DFT results

Ge₃Ni₅ in C2/c, No. 15, beryllium in an interstitial position
functional: r2SCAN meta-GGA
remark: with one Ni atom pushed out of its site
volume that one added Be atom takes up: 6.3 Å³

CoFe₂Sn in F4̄3m, No. 216, beryllium in an interstitial position
functional: r2SCAN meta-GGA
volume that one added Be atom takes up: 11.5 Å³
change of the cell's net moment with one Be atom added: 0.25 μB

B₆Nb₂Ti₃ in Cmmm, No. 65, beryllium in an interstitial position
functional: r2SCAN meta-GGA
remark: with one B atom pushed out of its site
volume that one added Be atom takes up: 11.8 Å³

HfNTa in P4/nmm, No. 129, beryllium in an interstitial position
functional: r2SCAN meta-GGA
remark: with one N atom pushed out of its site
volume that one added Be atom takes up: 15.6 Å³

Mg2InSbN4 in Pmn21, interstitial Be
functional: r2SCAN meta-GGA
volume that one added Be atom takes up: 15.3 Å³
change of the cell's net moment with one Be atom added: 0.00 μB

hexagonal GePd₂ in P6̄2m, No. 189, beryllium in an interstitial position
functional: r2SCAN meta-GGA
volume that one added Be atom takes up: 11.2 Å³
change of the cell's net moment with one Be atom added: 0.00 μB

CdHg₂STe₂ in Cmc2₁, No. 36, beryllium in an interstitial position
functional: r²SCAN+rVV10
remark: with one Cd atom pushed out of its site
volume that one added Be atom takes up: -11.7 Å³

Al₃N₄Y in Cm, No. 8, beryllium in an interstitial position
functional: r2SCAN meta-GGA
volume that one added Be atom takes up: 17.1 Å³
change of the cell's net moment with one Be atom added: 1.93 μB

Al₂NTa₃ in P4₁32, No. 213, beryllium in an interstitial position
functional: r2SCAN meta-GGA
remark: with one N atom pushed out of its site
volume that one added Be atom takes up: 13.8 Å³

La2NiGa in P21/m, interstitial Be
functional: r2SCAN meta-GGA
remark: with one Ni atom pushed out of its site
volume that one added Be atom takes up: 11.0 Å³